DFT results

## cleavage of chlorine from surface-bound Si$_2$Cl$_6$, with SiCl$_2$SiCl$_3$ and Cl both staying adsorbed, on TaSi$_2$(10-12) terminated by silicon
harmonic transition-state theory on RPBE//rev-vdW-DF2 results
log10 of the backward rate constant in site⁻¹ s⁻¹ at 300 °C and unit coverages: 0.2
log10 of the reactive sticking probability at 300 °C: -15.4

## reaction Cu(cyclo[CH2CH2CHCHCH2CHCHCH])(hfac)* → Cu(hfac)* + cyclo[CH2CH2CHCHCH2CHCHCH]* on Al-terminated θ-CuAl2(001), hfac: hexafluoroacetylacetonate
harmonic transition-state theory on r2SCAN+rVV10//rev-vdW-DF2 results
remark: the same calculation in rev-vdW-DF2 missed its lab check on barriers; the saddle has no imaginary mode on a rigid slab; further bonds break past the saddle
log10 of the backward rate constant in site⁻¹ s⁻¹ at 300 °C and unit coverages: -5.1

## reaction NbH(Cp)* → NbH* + (Cp)* on Si-terminated NbSi2(10-12)
harmonic transition-state theory on r2SCAN+rVV10//rev-vdW-DF2 results
remark: the same calculation in rev-vdW-DF2 missed its lab check on barriers; the surface itself rearranges; no saddle, and the path may rise further
log10 of the backward rate constant in site⁻¹ s⁻¹ at 300 °C and unit coverages: 8.4

## AlH(CH$_3$)$_2$Br_ad → AlH(CH$_3$)$_2$_ad + Br_ad on Al-terminated γ-TiAl (110)
harmonic transition-state theory on RPBE//rev-vdW-DF2 results
remark: the barrier may be far too high, as the path may not begin at the reactant's lowest pose; an earlier saddle may be higher
log10 of the backward rate constant in site⁻¹ s⁻¹ at 300 °C and unit coverages: 8.3

## the reaction CH3CH(O)CHN(CH2)CH2* → CH3CHCHN(CH2)CH2* + O* on Si-terminated NiSi2(111)
harmonic transition-state theory on optB88-vdW//rev-vdW-DF2 results
remark: the same calculation in rev-vdW-DF2 missed its lab check on barriers; a lower minimum than the products' lies just after the saddle
log10 of the backward rate constant in site⁻¹ s⁻¹ at 300 °C and unit coverages: 4.1

## the reaction Ru(EtCp)(dmpd)* → Ru(EtCp)* + dmpd* on Ru(0001), dmpd: 2,4-dimethylpentadienyl
harmonic transition-state theory on optB88-vdW//rev-vdW-DF2 results
remark: the same calculation in rev-vdW-DF2 missed its lab check on barriers; only an estimate, as no saddle converged
log10 of the backward rate constant in site⁻¹ s⁻¹ at 300 °C and unit coverages: -17.6
log10 of the reactive sticking probability at 300 °C: 0.0

## the reaction SiBrI2* → SiBrI* + I* on Si-terminated C49-TiSi2(021) (axes a < c < b)
harmonic transition-state theory on r2SCAN+rVV10//rev-vdW-DF2 results
remark: the same calculation in rev-vdW-DF2 missed its lab check on barriers; the surface itself rearranges; further bonds break past the saddle
log10 of the backward rate constant in site⁻¹ s⁻¹ at 300 °C and unit coverages: 5.2

## the reaction CH3NCH2* → CH2NCH2* + H* on Mo/N-terminated β-Mo2N(001)
harmonic transition-state theory on rev-vdW-DF2 results
remark: this method missed its lab check on barriers; the program warned about an electronic state
log10 of the backward rate constant in site⁻¹ s⁻¹ at 300 °C and unit coverages: 5.8

## the reaction EtCpH* → (EtCp)* + H* on Co(0001), EtCpH: 1-ethylcyclopentadiene
harmonic transition-state theory on RPBE//rev-vdW-DF2 results
log10 of the backward rate constant in site⁻¹ s⁻¹ at 300 °C and unit coverages: 5.2
log10 of the reactive sticking probability at 300 °C: -8.1

## dissociation of MoO((CH$_3$)$_3$CN)* into Mo((CH$_3$)$_3$CN)* and O* on the Mo(110) surface
harmonic transition-state theory on RPBE//rev-vdW-DF2 results
remark: a bond is so stretched that an adsorbate may be little more than its pieces; a ligand is bound by another atom than usual; the saddle has no imaginary mode on a rigid slab; the barrier may be too low, as DFT didn't follow the whole path; an earlier saddle may be higher
log10 of the backward rate constant in site⁻¹ s⁻¹ at 300 °C and unit coverages: 7.8

## elementary step SiClI$_2$* → SiI$_2$* + Cl* on the Si-terminated (210) surface of TiSi (cell with b < c < a)
harmonic transition-state theory on r2SCAN+rVV10//rev-vdW-DF2 results
remark: the same calculation in rev-vdW-DF2 missed its lab check on barriers; a bond is so stretched that an adsorbate may be little more than its pieces; only an estimate, as no saddle converged
log10 of the backward rate constant in site⁻¹ s⁻¹ at 300 °C and unit coverages: 9.3

## acac loss from adsorbed SiI$_2$OC(CH$_3$)(CHC(CH$_3$)(O)), giving acac* + SiI$_2$*, on Ni/Si-terminated NiSi(111), acac: acetylacetonate
harmonic transition-state theory on r2SCAN+rVV10//rev-vdW-DF2 results
remark: the same calculation in rev-vdW-DF2 missed its lab check on barriers; the surface itself rearranges; a bond is so stretched that an adsorbate may be little more than its pieces
log10 of the backward rate constant in site⁻¹ s⁻¹ at 300 °C and unit coverages: 0.5

## dissociation of adsorbed AlHF$_2$ into adsorbed AlHF and F on the Al/Rh-terminated RhAl(110) surface
harmonic transition-state theory on RPBE//rev-vdW-DF2 results
remark: a bond is so stretched that an adsorbate may be little more than its pieces
log10 of the backward rate constant in site⁻¹ s⁻¹ at 300 °C and unit coverages: 8.7

## the reaction Al(C2H5)* + H* → Al* + C2H6* on Al-terminated RuAl(100)
harmonic transition-state theory on rev-vdW-DF2 results
remark: this method missed its lab check on barriers
log10 of the backward rate constant in site⁻¹ s⁻¹ at 300 °C and unit coverages: -1.5

## reaction Ir(Me-amd)* + H* → Ir* + HMe-amd* on Si-terminated IrSi(011) (axes b < a < c), HMe-amd: N,N'-dimethylacetamidine, Me-amd: N,N'-dimethylacetamidinate
harmonic transition-state theory on RPBE//rev-vdW-DF2 results
remark: the saddle is only one stage's, and another may be higher; DFT didn't follow the whole path
log10 of the backward rate constant in site⁻¹ s⁻¹ at 300 °C and unit coverages: 7.3

## Al(CH$_3$)$_2$* + TiF$_4$* -> Al(CH$_3$)$_2$F* + TiF$_3$* on Al-terminated Al$_3$Ti (110)
harmonic transition-state theory on r2SCAN+rVV10//rev-vdW-DF2 results
remark: the same calculation in rev-vdW-DF2 missed its lab check on barriers; may include the slab's own magnetism; the saddle has no imaginary mode on a rigid slab
log10 of the backward rate constant in site⁻¹ s⁻¹ at 300 °C and unit coverages: 9.4

## the reaction Br2* → 2 Br* on Si-terminated hexagonal MoSi2(10-11)
harmonic transition-state theory on RPBE//rev-vdW-DF2 results
remark: the surface itself rearranges; no saddle, as the path falls straight to the products; a reactant or product has no intact minimum
log10 of the backward rate constant in site⁻¹ s⁻¹ at 300 °C and unit coverages: -6.1

## dissociation of adsorbed Mo(PF$_3$)$_5$ into adsorbed Mo(PF$_3$)$_4$ and PF$_3$ on the Si-terminated Mo$_3$Si(110) surface
harmonic transition-state theory on r2SCAN+rVV10//rev-vdW-DF2 results
remark: the same calculation in rev-vdW-DF2 missed its lab check on barriers
log10 of the backward rate constant in site⁻¹ s⁻¹ at 300 °C and unit coverages: -3.3

## elementary step CCHCHCHCC* → CCHCHCHC* + C* on Al$_3$Sc(111) with mixed Al/Sc termination
harmonic transition-state theory on rev-vdW-DF2 results
remark: this method missed its lab check on barriers; an adsorbed atom has sunk below the surface
log10 of the backward rate constant in site⁻¹ s⁻¹ at 300 °C and unit coverages: 2.7

## cleavage of hydrogen from surface-bound CH$_3$NH$_2$, with CH$_3$NH and H both staying adsorbed, on Al$_3$Ta(110) terminated by aluminum
harmonic transition-state theory on r2SCAN+rVV10//rev-vdW-DF2 results
remark: the same calculation in rev-vdW-DF2 missed its lab check on barriers; a lower minimum than the products' lies just after the saddle
log10 of the backward rate constant in site⁻¹ s⁻¹ at 300 °C and unit coverages: 1.8

## splitting of Ir(CH$_2$CHCH$_2$)(CO)$_3$* into co-products Ir(CO)$_3$* and CH$_2$CHCH$_2$* on the (111) face of iridium
harmonic transition-state theory on RPBE//rev-vdW-DF2 results
remark: it probably has a faster way to split
log10 of the backward rate constant in site⁻¹ s⁻¹ at 300 °C and unit coverages: -3.8
log10 of the reactive sticking probability at 300 °C: -0.8

## the reaction CH3CH2CH3* → CH3CH2CH2* + H* on Al/Co-terminated CoAl(110)
harmonic transition-state theory on RPBE//rev-vdW-DF2 results
log10 of the backward rate constant in site⁻¹ s⁻¹ at 300 °C and unit coverages: 5.8
log10 of the reactive sticking probability at 300 °C: -12.1

## Co/Si-terminated CoSi$_2$(110): SiH$_3$OC(CH$_3$)(CHC(CH$_3$)(O))* -> SiH$_2$OC(CH$_3$)(CHC(CH$_3$)(O))* + H*
harmonic transition-state theory on rev-vdW-DF2 results
remark: this method missed its lab check on barriers; it probably has a faster way to split
log10 of the backward rate constant in site⁻¹ s⁻¹ at 300 °C and unit coverages: 2.7
log10 of the reactive sticking probability at 300 °C: 0.0

## reaction CH* → C* + H* on Si-terminated HfSi(210) (axes b < c < a)
harmonic transition-state theory on rev-vdW-DF2 results
remark: this method missed its lab check on barriers; the surface itself rearranges
log10 of the backward rate constant in site⁻¹ s⁻¹ at 300 °C and unit coverages: 7.1

## the reaction WBr5* + Al* → WBr4* + AlBr* on W(110)
harmonic transition-state theory on r2SCAN+rVV10//rev-vdW-DF2 results
remark: the same calculation in rev-vdW-DF2 missed its lab check on barriers; the saddle has no imaginary mode on a rigid slab; close to its periodic image, so may depend on the cell's size; further bonds break past the saddle
log10 of the backward rate constant in site⁻¹ s⁻¹ at 300 °C and unit coverages: 5.1

## the reaction Al(dmap)I2* → Al(dmap)I* + I* on Al/Ni-terminated NiAl(110), dmap: 1-dimethylamino-2-propoxide
harmonic transition-state theory on RPBE//rev-vdW-DF2 results
remark: the barrier may be far too high, as the path may not begin at the reactant's lowest pose; the path may not begin at the reactant's pose; no saddle was found on the path
log10 of the backward rate constant in site⁻¹ s⁻¹ at 300 °C and unit coverages: 4.3
log10 of the reactive sticking probability at 300 °C: -9.1